Calculated properties

rutile cell of 16 TiO2 formula units with 1 Ti replaced with Mg and 1 O atom removed, lowest arrangement found, stress-free, space group Cm, the ideal rutile cell's axes a ≤ b, single domain at 0 K and fixed strain | DFT-PBEsol (remark: the same calculation in r2SCAN+rVV10 missed its lab check; the cell is polar, so this may be a frozen ferroelectric's response; undoped rutile TiO2 comes out much too soft) | Tr(ε_static)/3 193 | static relative permittivity along the a axis 196 | b-axis static dielectric constant 196 | static relative permittivity along the c axis 187
H-covered Si(100)-p(2×1) with all dimers doubly occupied (one H per dimer Si), C atom (in C5H9O2; bonded to H, O and 2 C) of reacted acetylacetone (enol) (turned into C5H9O2 (with H from the slab, on Si)), coverage 0.85 per nm² | HSE06 ΔSCF on r²SCAN+rVV10 geometries (remark: other products may be lower) | C 1s BE (vs. E_vac of the adsorbate-free surface, one-point calibration to experiment) 291.02 eV